With SevenNet-0 (machine-learned potential), we obtain for Au₄CdMg₃Ba₃ (Cm) a polycrystalline shear wave velocity of 1.275 km/s and a Debye temperature Θ_D from the average sound velocity of 140.3 K.
With PBEsol+SOC, we obtain for PdBaAs(112̄0) surface (P6̄m2) (6.5 Å film) a specific surface energy of 0.92 J/m2.
With r2SCAN, we obtain for a neutral Cu interstitial (Cuᵢ) in CuAg₂BaF₈ (I4̄) (24-atom cell) a maximum local spin moment of 0.808 μ_B.
Calculations on the neutral Se vacancy (VSe) (next to 1 La, 2 Sc and 3 Tl) in Tl₂ScLaSe₄ (P2/m) (32-atom cell, from the pure elements) with MACE-MPA-0 (machine-learned potential) yield a defect formation energy of 2.94 eV.
With HISS, we obtain for Pd₄CaP₂(0 0 1) surface (P4₂/mnm) (5.5 Å film) (remark: doubtful) a density of states within about 0.2 eV of the Fermi energy of 0.509 states/eV per atom.
With r2SCAN, we obtain for a 2D form of Pt₂TaS₃Se₃ (Cm) (2 layers) a density of states within about 0.2 eV of the Fermi energy of 0.493 states/eV per atom.
With r2SCAN, we obtain for a Lu dopant on a Ta site (LuTa) in wolframite-type TaScO₄ (P2/c) (1 in 4) a computed largest E_g near the Fermi energy of 3.837 eV and a computed energy gap between occupied and unoccupied states of 0.063 eV.
With LDA, we obtain for an I dopant on a Te site (ITe) (site 1 of 2) in Sc₄AsTe₃ (I4/mmm) (1 in 12) (remark: doubtful: it includes the strain energy of another functional's geometry) a substitution energy of 0.69 eV.
Calculations on Pd₃Se(1 1 0) surface (Cmcm) (13.6 Å film) with r2SCAN+SOC yield a density of states within about 0.2 eV of the Fermi energy of 0.552 states/eV per atom.
Calculations on tistarite (Ti₂O₃) with LDA yield a density of states within about 0.4 eV of the Fermi energy of 0.582 states/eV per atom.
Calculations on a neutral P interstitial in Sr2Pt6BP (R-3m) (30-atom cell) with LDA yield a density of states within about 0.4 eV of the Fermi energy of 0.384 states/eV per atom.
With TM, we obtain for an As dopant on an O site (AsO) (next to 1 Sn) in K2NiF4-type SnBa₂O₄ (1 in 20) a net spin magnetisation per cell of 1 μ_B and a maximum local spin moment of 0.336 μ_B.